Simulation summary

1. intermetallic Zr5FePt2 in #55, (010)-oriented surface, 10.3-Å-thick slab: r2SCAN calculated band gap 0.0 eV
2. intermetallic Zr4Ag3 in #139, (100)-oriented surface, 8.4-Å-thick slab: PBEsol work function 3.5 eV